Formula & Symmetry & Functional & Enthalpy of formation [eV atom⁻¹] \\
\hline
CuSbS3 & Pnma, no. 62 & HSE06 & -0.2 \\